{"compound": "nitrogen vacancy near the Al2O3/Al0.25Ga0.75N(0001) interface", "system": "3.5 Å deep in Al0.25Ga0.75N from interface 2, the N-polar (000-1) face of Al0.25Ga0.75N in contact with Al2O3, 4-fold Ga coordinated", "method": "HSE06", "remark": "one site in one model; this method missed its lab check", "U_eff = E(q+1) + E(q−1) − 2E(q) at q = +1 [eV]": 2.45, "U_eff = E(q+1) + E(q−1) − 2E(q) at q = 0 [eV]": -0.04}